Calculated properties

Hf4Ta4Se3S [I4mm]
functional: HSEsol
calculated band gap: 0.00 eV

WMoRu3Ag3 [Amm2]
functional: HSE06
calculated band gap: 0.00 eV

rhombohedral AlZnSbTe [R3m, no. 160], -2% uniaxial strain parallel to [11̄00]
functional: AK13
calculated band gap: 2.06 eV

Cs2CaS2 [Ibam], on the lattice of Cs2CaSe2
functional: DD-PBE0
calculated band gap: 4.27 eV

ZnAlBO4 [I-4], +1.6% biaxial strain in the (001) plane, other dimensions held
functional: vdW-DF-cx
calculated band gap: 3.82 eV

wurtzite ZnS, +0.75% uniaxial strain parallel to [11̄00]
functional: HSE06
calculated band gap: 3.28 eV
expt.: unstrained ZnS (2H, P63mc): band gap 3.91 eV (2 K, gap at Gamma)

orthorhombic PtK₂S₂ [Cmc2₁, no. 36]
functional: SCAN0
calculated band gap: 3.37 eV

Pb2Cd2S3Te [Pm], +4.5% uniaxial strain along [010]
functional: HSE06
calculated band gap: 1.78 eV

Rb2SF4Br2 [I4/mmm], on the lattice of Rb2SeF4Br2
functional: HSE06
calculated band gap: 2.15 eV

orthorhombic Nb₈AsP₇ [Cmm2, no. 35]
functional: LDA
calculated band gap: 0.00 eV

rhombohedral AlGa₂In₂Sb₅ [R3m, no. 160]
functional: HSE06
calculated band gap: 0.35 eV

V2Ga [I4/mmm]
functional: r²SCAN+D3(BJ)
calculated band gap: 0.00 eV